First-principles data

ordered MgS0.25Se0.5Te0.25 (space group P-4m2, #115) by DFT (r2SCAN) (remark: without LO-TO splitting) → highest zone-center phonon frequency 343 cm⁻¹
Co2WSi3 (space group P-4m2, #115) by optB86b-vdW (remark: without LO-TO splitting) → highest zone-center phonon frequency 399 cm⁻¹
CsInSe2 (space group I-4m2, #119), on the lattice of CsInTe2 by WC (remark: without LO-TO splitting) → highest zone-center phonon frequency 189 cm⁻¹
Ag2Cu2Sn (space group I4mm) by DFT-PBEsol (remark: doubtful: it relaxed to a cell whose proportions differ from the given one's by over 8%; without LO-TO splitting) → highest zone-center phonon frequency 178 cm⁻¹